{"formula": "V₃PdCu", "sg": "I4mm, no. 107", "case": "(110) slab, film 6.4 angstroms in thickness", "xc": "HSE", "E_vac − E_F [eV]": 4.62}
{"formula": "SrMg₂Ag₄", "sg": "I4/mmm, no. 139", "case": "(100) slab, film 14.3 angstroms in thickness", "xc": "HSE", "E_vac − E_F [eV]": 3.76}
{"formula": "ZrRhCuIn", "case": "(110) film, about 9 Å thick, with Au for the outermost Cu", "xc": "GGA-PBEsol", "E_vac − E_F [eV]": 4.18}
{"formula": "CrCo₅", "sg": "Amm2, no. 38", "case": "(010) slab, film 4.9 angstroms in thickness", "xc": "r²SCAN", "remark": "doubtful", "E_vac − E_F [eV]": 4.48}
{"formula": "TiCoAl", "sg": "P6₃/mmc, no. 194", "case": "(101̄0) slab, film 3.6 angstroms in thickness", "xc": "HSE", "E_vac − E_F [eV]": 2.97}
{"formula": "MgSc₂Hf", "sg": "P4/mmm, no. 123", "case": "(110) slab, film 4.5 angstroms in thickness", "xc": "GGA-PBEsol", "E_vac − E_F [eV]": 3.41}
{"formula": "RhMn₃Te₈", "case": "freestanding sheet", "xc": "HSE", "E_vac − E_F [eV]": 4.84}
{"formula": "Ni₃In₄", "sg": "C2/m, no. 12", "case": "(001) slab, film 14.7 angstroms in thickness", "xc": "vdW-DF3-opt2", "E_vac − E_F [eV]": 4.42}
{"formula": "Ba₂In₆Sn", "sg": "P3̄m1, no. 164", "case": "(101̄0) slab, film 11.7 angstroms in thickness", "xc": "r2SCAN+SOC", "E_vac − E_F [eV]": 2.98}
{"formula": "Sc₅SeS₅", "sg": "C2/m, no. 12", "case": "(100) slab, film 16.4 angstroms in thickness", "xc": "DFT-LDA", "E_vac − E_F [eV]": 3.74}
{"formula": "CaRuBN", "sg": "P4/nmm, no. 129", "case": "(100) slab, film 3.6 angstroms in thickness", "xc": "r²SCAN", "E_vac − E_F [eV]": 3.05}
{"formula": "V₃AgS₆", "sg": "R3̄, no. 148", "case": "(112̄0) slab, film 8.2 angstroms in thickness", "xc": "vdW-DF-cx", "E_vac − E_F [eV]": 5.64}
{"formula": "IrRh2Zn", "sg": "I-4m2", "case": "(100) surface, 5.7 Å film", "xc": "rev-vdW-DF2", "E_vac − E_F [eV]": 5.29}
{"formula": "Ti₂InN", "sg": "R3̄m, no. 166", "case": "(112̄0) slab, film 6.1 angstroms in thickness", "xc": "DFT-LDA", "E_vac − E_F [eV]": 3.39}
{"formula": "Mg3Pd3Ga2", "sg": "Cmcm", "case": "(001) surface, 6.5 Å film", "xc": "r²SCAN", "E_vac − E_F [eV]": 4.27}
{"formula": "CaFe₂Si₂", "sg": "I4/mmm, no. 139", "case": "(101) slab, film 7.2 angstroms in thickness", "xc": "GGA-PBEsol", "E_vac − E_F [eV]": 4.44}
{"formula": "TaTe₂Br₂", "sg": "C2/m, no. 12", "case": "(010) slab, film 12.5 angstroms in thickness", "xc": "HISS", "E_vac − E_F [eV]": 6.13}
{"formula": "YHfNi2Al4", "sg": "Amm2", "case": "(010) surface, 10.1 Å film", "xc": "HISS", "E_vac − E_F [eV]": 4.21}
{"formula": "LaHfAu₂Ga₂", "sg": "P6̄m2, no. 187", "case": "(112̄0) slab, film 6.7 angstroms in thickness", "xc": "r²SCAN", "E_vac − E_F [eV]": 4.01}
{"formula": "Y₂IrNi", "sg": "P2₁/m, no. 11", "case": "(100) slab, film 5.2 angstroms in thickness", "xc": "GGA-PBEsol", "E_vac − E_F [eV]": 2.83}
{"formula": "Y₅CuGa₄", "sg": "P4/mmm, no. 123", "case": "(101) slab, film 10.2 angstroms in thickness", "xc": "r²SCAN", "E_vac − E_F [eV]": 3.72}
{"formula": "Co₃PtPd₂", "sg": "C2/m, no. 12", "case": "(100) slab, film 5.5 angstroms in thickness", "xc": "r²SCAN", "E_vac − E_F [eV]": 4.62}
{"formula": "TiNbMo₂N₄", "sg": "P6̄m2, no. 187", "case": "(112̄0) slab, film 5.7 angstroms in thickness", "xc": "r2SCAN+SOC", "E_vac − E_F [eV]": 3.58}
{"formula": "Pt₈In", "sg": "I4/mmm, no. 139", "case": "(001) slab, film 7.9 angstroms in thickness", "xc": "mBEEF", "E_vac − E_F [eV]": 5.57}